compound & space group & case & method & remark & arsenic-75 quadrupolar coupling constant C$_Q$ [MHz] \\
\hline
zinc-blende GaAs & F-43m, no. 216 & gallium vacancy, charge -2, spin 1/2, about C3v symmetry, nucleus: As with 3 Ga at 2.45 to 2.46 Å, with the most spin & PBEsol on HSE06 geometries & sensitive to the k-mesh; rough, as it's sensitive to the k-mesh & 35.5 \\